Simulation summary

[r²SCAN, quasi-harmonic to first order] CuAu-ordered copper indium sulfide: mean linear thermal expansion coefficient at 300 K from r2SCAN = 8.9 ppm/K, average linear thermal expansion coefficient from 300 to 1000 K calculated with r2SCAN = 9.7 ppm/K, mode-averaged Grüneisen parameter at 300 K calculated with the r²SCAN functional = 1.09, thermal pressure coefficient αK_T at 300 K calculated with r²SCAN = 1.94 MPa/K
[r²SCAN, quasi-harmonic to first order] HfZr2C2 (C2/c): mean linear thermal expansion coefficient at 300 K from r2SCAN = 5.5 ppm/K, average linear thermal expansion coefficient from 300 to 1000 K calculated with r2SCAN = 6.45 ppm/K, mode-averaged Grüneisen parameter at 300 K calculated with the r²SCAN functional = 1.26, thermal pressure coefficient αK_T at 300 K calculated with r²SCAN = 2.74 MPa/K
[r²SCAN, quasi-harmonic to first order] trigonal RaSr₂MgSi₂O₈ (P3̄m1): mean linear thermal expansion coefficient at 300 K from r2SCAN = 12.4 ppm/K, average linear thermal expansion coefficient from 300 to 1000 K calculated with r2SCAN = 13.7 ppm/K, mode-averaged Grüneisen parameter at 300 K calculated with the r²SCAN functional = 1.73, thermal pressure coefficient αK_T at 300 K calculated with r²SCAN = 3.94 MPa/K
[r²SCAN, quasi-harmonic to first order] rhombohedral MgSiF₆ (magnesium hexafluorosilicate) (R3̄): mean linear thermal expansion coefficient at 300 K from r2SCAN = 24.7 ppm/K, mode-averaged Grüneisen parameter at 300 K calculated with the r²SCAN functional = 0.72, thermal pressure coefficient αK_T at 300 K calculated with r²SCAN = 1.94 MPa/K, r2SCAN lattice thermal expansion coefficient (1/a)(da/dT) at 300 K = 35.8 ppm/K, r2SCAN lattice thermal expansion coefficient (1/b)(db/dT) at 300 K = 35.8 ppm/K, c-axis CTE at 300 K (r2SCAN) = 2.4 ppm/K
[r²SCAN, quasi-harmonic to first order] rhombohedral Ga₂S₃ (gallium(III) sulfide) (R3̄c): mean linear thermal expansion coefficient at 300 K from r2SCAN = 12.2 ppm/K, average linear thermal expansion coefficient from 300 to 1000 K calculated with r2SCAN = 13.0 ppm/K, mode-averaged Grüneisen parameter at 300 K calculated with the r²SCAN functional = 1.70, thermal pressure coefficient αK_T at 300 K calculated with r²SCAN = 3.48 MPa/K
[r²SCAN, quasi-harmonic to first order] orthorhombic La₃B₂N₄ (Immm): mean linear thermal expansion coefficient at 300 K from r2SCAN = 7.9 ppm/K, average linear thermal expansion coefficient from 300 to 1000 K calculated with r2SCAN = 9.05 ppm/K, mode-averaged Grüneisen parameter at 300 K calculated with the r²SCAN functional = 1.56, thermal pressure coefficient αK_T at 300 K calculated with r²SCAN = 3.29 MPa/K
[r²SCAN, quasi-harmonic to first order] orthorhombic SrTa₂O₆ (strontium metatantalate) (Pnma): mean linear thermal expansion coefficient at 300 K from r2SCAN = 7.1 ppm/K, average linear thermal expansion coefficient from 300 to 1000 K calculated with r2SCAN = 8.3 ppm/K, mode-averaged Grüneisen parameter at 300 K calculated with the r²SCAN functional = 1.19, thermal pressure coefficient αK_T at 300 K calculated with r²SCAN = 2.85 MPa/K
[r²SCAN, quasi-harmonic to first order] MgSb4O9 (P2/c): mean linear thermal expansion coefficient at 300 K from r2SCAN = 6.0 ppm/K, average linear thermal expansion coefficient from 300 to 1000 K calculated with r2SCAN = 7.3 ppm/K, mode-averaged Grüneisen parameter at 300 K calculated with the r²SCAN functional = 0.69, thermal pressure coefficient αK_T at 300 K calculated with r²SCAN = 1.62 MPa/K, r2SCAN lattice thermal expansion coefficient (1/a)(da/dT) at 300 K = -3.1 ppm/K, r2SCAN lattice thermal expansion coefficient (1/b)(db/dT) at 300 K = 12.5 ppm/K
[r²SCAN, quasi-harmonic to first order] Ti4MoC5 (R-3m): mean linear thermal expansion coefficient at 300 K from r2SCAN = 6.6 ppm/K, average linear thermal expansion coefficient from 300 to 1000 K calculated with r2SCAN = 8.1 ppm/K, mode-averaged Grüneisen parameter at 300 K calculated with the r²SCAN functional = 1.89, thermal pressure coefficient αK_T at 300 K calculated with r²SCAN = 5.44 MPa/K
[r²SCAN, quasi-harmonic to first order] cubic Nb₃Pd (Pm3̄n): mean linear thermal expansion coefficient at 300 K from r2SCAN = 6.5 ppm/K, average linear thermal expansion coefficient from 300 to 1000 K calculated with r2SCAN = 6.8 ppm/K, mode-averaged Grüneisen parameter at 300 K calculated with the r²SCAN functional = 1.59, thermal pressure coefficient αK_T at 300 K calculated with r²SCAN = 3.75 MPa/K
[r²SCAN, quasi-harmonic to first order] monoclinic La₂Ga₂Pb₃ (C2/m): mean linear thermal expansion coefficient at 300 K from r2SCAN = 16.05 ppm/K, average linear thermal expansion coefficient from 300 to 1000 K calculated with r2SCAN = 16.4 ppm/K, mode-averaged Grüneisen parameter at 300 K calculated with the r²SCAN functional = 1.65, thermal pressure coefficient αK_T at 300 K calculated with r²SCAN = 2.34 MPa/K
[r²SCAN, quasi-harmonic to first order] trigonal HfZr₃N₄ (P3̄m1): mean linear thermal expansion coefficient at 300 K from r2SCAN = 6.1 ppm/K, average linear thermal expansion coefficient from 300 to 1000 K calculated with r2SCAN = 7.2 ppm/K, mode-averaged Grüneisen parameter at 300 K calculated with the r²SCAN functional = 1.74, thermal pressure coefficient αK_T at 300 K calculated with r²SCAN = 4.64 MPa/K
[r²SCAN, quasi-harmonic to first order] hexagonal CdTi₃N₂ (P6₃/mmc): mean linear thermal expansion coefficient at 300 K from r2SCAN = 7.79 ppm/K, average linear thermal expansion coefficient from 300 to 1000 K calculated with r2SCAN = 8.8 ppm/K, mode-averaged Grüneisen parameter at 300 K calculated with the r²SCAN functional = 1.43, thermal pressure coefficient αK_T at 300 K calculated with r²SCAN = 3.76 MPa/K
[r²SCAN, quasi-harmonic to first order] monticellite (CaMgSiO4) (Pnma): mean linear thermal expansion coefficient at 300 K from r2SCAN = 9.2 ppm/K, average linear thermal expansion coefficient from 300 to 1000 K calculated with r2SCAN = 10.9 ppm/K, mode-averaged Grüneisen parameter at 300 K calculated with the r²SCAN functional = 1.24, thermal pressure coefficient αK_T at 300 K calculated with r²SCAN = 2.92 MPa/K; vs experiment: linear thermal expansion coefficient = 12.8 10⁻⁶/K (monticellite, 273 to 1473 K)
[r²SCAN, quasi-harmonic to first order] BaTiSi3O9 (P-6c2): mean linear thermal expansion coefficient at 300 K from r2SCAN = 3.5 ppm/K, average linear thermal expansion coefficient from 300 to 1000 K calculated with r2SCAN = 4.7 ppm/K, mode-averaged Grüneisen parameter at 300 K calculated with the r²SCAN functional = 0.61, thermal pressure coefficient αK_T at 300 K calculated with r²SCAN = 1.22 MPa/K
[r²SCAN, quasi-harmonic to first order] monoclinic Zn₂CoTa₂O₈ (C2/c): mean linear thermal expansion coefficient at 300 K from r2SCAN = 2.0 ppm/K, average linear thermal expansion coefficient from 300 to 1000 K calculated with r2SCAN = 3.2 ppm/K, mode-averaged Grüneisen parameter at 300 K calculated with the r²SCAN functional = 0.29, thermal pressure coefficient αK_T at 300 K calculated with r²SCAN = 0.76 MPa/K
[r²SCAN, quasi-harmonic to first order] L12 Ni3Ge (Pm-3m): mean linear thermal expansion coefficient at 300 K from r2SCAN = 12.25 ppm/K, average linear thermal expansion coefficient from 300 to 1000 K calculated with r2SCAN = 13.0 ppm/K, mode-averaged Grüneisen parameter at 300 K calculated with the r²SCAN functional = 2.19, thermal pressure coefficient αK_T at 300 K calculated with r²SCAN = 7.71 MPa/K
[r²SCAN, quasi-harmonic to first order] rhombohedral Mg₄ZnSe₅ (R3m): mean linear thermal expansion coefficient at 300 K from r2SCAN = 6.3 ppm/K, average linear thermal expansion coefficient from 300 to 1000 K calculated with r2SCAN = 7.1 ppm/K, mode-averaged Grüneisen parameter at 300 K calculated with the r²SCAN functional = 0.65, thermal pressure coefficient αK_T at 300 K calculated with r²SCAN = 0.97 MPa/K